DFT results

trigonal ordered Si0.5Sn0.25Ge0.25 (P31m)
functional: PET-OMat-S (machine-learned potential)
ΔHf: 0.09 eV atom⁻¹

hexagonal ordered InGa0.5Al0.5O3 (P-6m2), neutral gallium self-interstitial (Ga_i), 30-atom supercell, elemental reference states
functional: PBEsol
formation energy: 4.60 eV

rhombohedral BiSbI6 (R3), two-dimensional crystal, 2-layer-thick film
functional: HSE06
EA: 3.81 eV

orthorhombic ordered Cs0.5Rb0.5AuSe (Amm2), (0 1 0) face, t_film = 7.2 Å
functional: PBE
average nearest-neighbor distance ⟨dNN⟩: 2.807 Å
vertical distance between the film's topmost and bottommost nuclei: 4.225 Å
shortest interatomic distance d_min: 2.458 Å

monoclinic ordered In0.5Al0.25Ga0.25Se0.5Te0.5 (Pm)
functional: r2SCAN+D4
formation energy referenced to the Pm phases of InGaSeTe and InAlSeTe: 18.49 meV/atom

Co3Pd2 intermetallic, (001)-oriented slab, slab thickness ca. 8 Å, Miller indices {210} in the underlying cubic lattice, Ni substitution at the outermost Pd positions
functional: WC
net magnetic moment μ: 1.30 μB/atom

perovskite lutetium chromite
functional: PBEsol
remark: not the ground state
net magnetic moment μ: 0.60 μB/atom

cubic PtAg3 intermetallic (Pm-3m)
functional: PBEsol
D(E) averaged from about 0.4 eV below to about 0.4 eV above EF: 0.325 states/eV per atom

rhombohedral ordered SnS1.5Te0.25Se0.25 (R3m)
functional: r2SCAN+rVV10
harmonic mean of the directional hole effective masses: 0.807 m_0

monoclinic SnPbPCl (P2/m)
functional: PBEsol
bulk modulus B: 48 GPa

Ag4I3Br (Pm-3m)
functional: GFN1-xTB (tight binding)
vt (polycrystal): 1.512 km/s
elastic Debye temperature θD: 167.4 K

rhombohedral copper chromium disulfide (CuCrS2) (R3m), (11-20) face, t_film = 5.3 Å
functional: PBE
maximum local spin moment: 2.880 μB

orthorhombic platinum nickel silicide (PtNiSi2) (Pmn21)
functional: PBEsol
unit-cell parameter a: 3.497 Å
lattice constant b: 5.341 Å
c-axis lattice parameter: 5.759 Å
density ρ: 9.570 g/cc
average nearest-neighbor distance ⟨dNN⟩: 2.345 Å
shortest interatomic distance d_min: 2.342 Å

trigonal lead tin selenide (Pb2SnSe3) (P-3m1), (11-20) face, t_film = 4.3 Å
functional: revTPSS
ionization energy: 4.61 eV

trigonal ordered Mg0.5Zn0.5O (P3m1), (11-20) face, t_film = 9.8 Å
functional: PBE
ionization energy: 5.69 eV

orthorhombic ordered Ge0.5Si0.5O2 (Cmmm)
functional: HSEsol
calculated Eg (direct): 4.519 eV

alpha-NaFeO2-type potassium bismuth sulfide, (11-20) face, t_film = 8.2 Å
functional: PBE0@PBE
ionization energy: 5.23 eV

zinc-blende ZnS (F-43m), (1 1 0) face, t_film = 9.5 Å
functional: GLLB-SC
calculated Eg (direct): 4.231 eV
measured: bulk ZnS (β, F-43m): band gap = 3.54 eV (300 K)

rhombohedral alumina (Al2O3) (R-3), (11-20) face, t_film = 9.7 Å
functional: LDA
ionization energy: 7.74 eV

wurtzite magnesium telluride, (11-20) face, t_film = 6.9 Å
functional: HSE06
ionization energy: 6.34 eV

delta′-dititanium nitride (I41/amd), (0 0 1) face, t_film = 6.6 Å
functional: r2SCAN
electron work function: 3.59 eV

L10 NiFe
functional: PBEsol
ΔHf: -0.05 eV atom⁻¹

alpha-tin
functional: PW91
calculated bandgap: 0.00 eV
measured: band gap = 0.0 eV (α (gray tin), zero-gap)

monoclinic YSc2GaAlN5 (Cm)
functional: PBEsol
average volume per atom: 11.1 Å³/atom